Calculated properties

* SrRuFeO6 (space group P312): r2SCAN a-axis lattice constant 5.011 Å, c 5.424 Å, mass density 4.794 g/cm³, mean NN distance 1.934 Å, closest atom–atom distance 1.851 Å
* LiBeN (space group P2$_{1}$/c, No. 14), Ge$_{\mathrm{N}}$, sublattice concentration 1/16: PBEsol (remark: doubtful) calculated widest band gap in the vicinity of the Fermi level 1.149 eV
* orthorhombic BaO₇Te₂Zn (space group Ama2, orthorhombic), antimony at the tellurium position (Sb_Te) (6-fold site), 1 of 8 replaced: HISS calculated widest band gap in the vicinity of the Fermi level 2.902 eV, calculated energy separation between the highest filled and lowest empty states 2.082 eV, total magnetic moment per cell 1 μB, maximum atom-resolved spin moment 0.456 μB
* 2H delafossite CuAlO$_{2}$ (10$\bar{1}$0), 12.3 Å thin film: r2SCAN E$_{vac}$ − E$_{CBM}$ 3.08 eV
* TaCu$_{3}$Zn$_{2}$ (space group P4/mmm, No. 123), neutral V$_{\mathrm{Ta}}$, 24 atoms/cell: SG4 density of states within about 0.4 eV of the Fermi energy 0.460 states/eV per atom
* AgAuB2O4 (space group C2): r²SCAN+D3(BJ) (remark: doubtful: the cell and its end members may not have kept one structure) energy relative to the composition-weighted average of AgBO$_{2}$ and AuBO$_{2}$ in their C2/c forms -18.18 meV atom⁻¹
* V3Mo3Sb2 (space group R32), (10-10) surface, 4.1 Å film: r2SCAN density of states within about 0.2 eV of the Fermi energy 0.758 states/eV per atom
* Ni$_{3}$In$_{2}$Bi (space group P$\bar{6}$m2, No. 187), neutral Bi$_{\mathrm{Ni}}$, 36-site supercell, all Δμ = 0 relative to the elemental phases: MACE-MPA-0 (machine-learned potential) E$_{form}$ 2.70 eV
* ZrMn2B2 (space group I4/mmm), (100) surface, 6.7 Å film: SevenNet-0 (machine-learned potential) γ$_{surf}$ 2.72 J m⁻²
* Ir2Rh3 (space group P21/m), (010) surface, 3.8 Å film: HISS+SOC work function φ 5.37 eV
* CaCu$_{11}$Si (space group P$\bar{1}$, No. 2): optPBE-vdW density of states within about 0.4 eV of the Fermi energy 0.316 states/eV per atom
* BiSbSe$_{2}$Te (space group P2$_{1}$/m, No. 11), two-dimensional structure, 2-layer-thick film: HISS+SOC calculated band gap E$_{g}$ 0.72 eV; vs experimental value: bulk BiSbSe2Te (phase not stated): band gap 0.3 eV (single crystal, approximate, bulk gap of topological insulator)